According to DFT (r2SCAN), SrErAgSi3 (space group Fmmm) has a calculated density of 5.81 g/cm³, an E_compound − E_competing phases of 41 meV/atom and a DOS at E_F of 0.42 per eV per atom.
At the DFT (r2SCAN) level, Pt₄Ge₅ (space group #36) shows a magnetic moment of 0.00 μB per atom.